Computed values

Cd4ZnSTe4 (space group R3m) by HSE06 hybrid DFT => calculated Eg 1.17 eV
CuBOSe (space group Cc), at 3 GPa by HSE06 hybrid DFT => calculated Eg 2.42 eV